- monoclinic (P21/c) Hf0.5Zr0.5O2 with Ba on 3.12% of the cation sites and compensating vacancies on 1.56% of the O sites, clamped to the polar phase's (001) plane at -3% biaxial strain, in its own lowest orientation, one quasi-random Zr16Hf15BaO63 cell: DFT (LDA) (remark: not checked against measurements) energy difference from the polar Pca2_1 film, E − E_film(Pca2_1) -17.0 meV per formula unit
- a-InGaO (In:Ga = 1:1), O atom (neighbours Ga at 2.01 Å (which has 5 O), In at 2.12 Å (5 O), In at 2.16 Å (5 O), In at 2.32 Å (5 O); 2.4 Å from the defect) at an O vacancy (charge +2; the missing O was bonded to 1 In and 2 Ga; nearest metals Ga at 1.9 Å, Ga at 2.1 Å, In at 2.4 Å, In at 3.4 Å and In at 3.6 Å): LAK on r²SCAN geometries (remark: such values missed their lab check; a learned potential made the glass) C_Q(¹⁷O) -1.60 MHz, electric field gradient asymmetry parameter 0.73
- β-Si3N4(0001) surface terminated with 6.0 F and 6.0 NH per nm², ligand transfer F* + AlCl(CH3)2 → CH3* + AlFCl(CH3), which hands CH3 to a top Si atom (originally bonded to 3 N and 1 F), simulation cell with a 1.50 nm² cross-section parallel to the surface: ωB97M-V//r²SCAN+rVV10 (remark: r2SCAN+rVV10 missed its lab check on barriers; a higher saddle may lie on the way) activation energy from the adsorbed state 1.80 eV, transition-state energy relative to the separated reactants 0.89 eV, Ea,rev (from the adsorbed products) 1.67 eV, Ea,overall (largest rise from any state to a later one, incl. desorption) 1.80 eV
- α-quartz SiO2(10-10) with 7.6 vicinal silanols per nm², band of the O-H stretch of OH bonded to Si (one mode per cell) at the reacting site after the step O-H* + HfCl4 → O-HfCl3* + HCl, 1.3 nm² cell: r²SCAN+rVV10 (remark: the product may have lower forms) mean bond distance of the stretching bonds 0.964 Å, Cartesian force constant of the bonded pair projected onto the bond axis 49.2 eV/Å²
- amorphous In-Ga oxide (In:Ga = 2:1), In atom (bonded to 6 O; 3.78 Å from the defect) at interstitial H (charge -1; as H on metal; nearest metals In at 1.8 Å, In at 1.9 Å, In at 2.9 Å, In at 3.0 Å and Ga at 3.7 Å): DFT (r2SCAN) (remark: such values missed their lab check, which had only other elements; a learned potential made the glass; usually not the lowest form at this charge) nuclear quadrupole interaction constant C_Q(¹¹⁵In) -148 MHz, electric field gradient asymmetry parameter 0.66
- Ru [P63/mmc, no. 194], random substitution of ruthenium by tungsten, 6.2 defects per 100 lattice sites: DFT (PBEsol) typical nearest-neighbour W–W separation 3.59 Å, typical shortest W–Ru distance for each W atom 2.63 Å, typical nearest-neighbour Ru–Ru separation 2.62 Å
- 4H-SiC [P63mc, no. 186], complex of an O interstitial defect and a P substitutional on Si, 4H polytype, charge -1, Cs symmetry, local vibrational mode: the 3rd highest of 5, in a phonon gap: RPBE at r²SCAN's lattice (remark: its lab check passed, but had no case like this) ν_harm 655 cm-1
- single Cu adatom on monolayer WS2 under 1.5% of biaxial tension: transition-state theory on rev-vdW-DF2 with r²SCAN+rVV10's prefactor (remark: the same calculation in r2SCAN+rVV10 missed its lab check on barriers; only a scale, as the barrier is under 3 kT) single-path hopping rate in the most favourable direction at 400 °C 2.4e+11 s⁻¹